Calculated properties

harmonic transition-state theory on RPBE//rev-vdW-DF2 predicts that the reaction Rh(C2H4)2(acac)* → Rh(C2H4)2* + acac* on Rh(111) precovered with 10.2 H per nm² (1.57 nm² cell, acac: acetylacetonate) (remark: any barrier to entering the layer is left out; may be too fast, as any rise to the separated fragments isn't counted) has a log10 of the reaction probability per collision from the gas (300 °C, if the layer doesn't block it) of -17.9.